According to G0W0@ωB97X-D3(BJ)//ωB97X-D3(BJ), gaseous NiCl2(tmeda) (name: dichloro(tetramethylethylenediamine)nickel) (remark: not checked against measurements) has a binding energy of occupied level 37, counted from the highest, with levels of like energy grouped of 17.7 eV, a binding energy of occupied level 38, counted from the highest, with levels of like energy grouped of 20.0 eV, a binding energy of occupied level 39, counted from the highest, with levels of like energy grouped of 21.1 eV, a binding energy of occupied level 40, counted from the highest, with levels of like energy grouped of 22.6 eV, a binding energy of occupied level 41, counted from the highest, with levels of like energy grouped of 22.7 eV and a binding energy of occupied level 42, counted from the highest, with levels of like energy grouped of 22.8 eV.

At the G0W0@ωB97X-D3(BJ)//ωB97X-D3(BJ) level, gaseous Fe(acac)3 (name: tris(acetylacetonato)iron) (remark: not checked against measurements) shows a binding energy of occupied level 37, counted from the highest, with levels of like energy grouped of 17.0 eV, a binding energy of occupied level 38, counted from the highest, with levels of like energy grouped of 17.4 eV, a binding energy of occupied level 39, counted from the highest, with levels of like energy grouped of 18.1 eV, a binding energy of occupied level 40, counted from the highest, with levels of like energy grouped of 19.0 eV, a binding energy of occupied level 41, counted from the highest, with levels of like energy grouped of 19.0 eV and a binding energy of occupied level 42, counted from the highest, with levels of like energy grouped of 22.4 eV.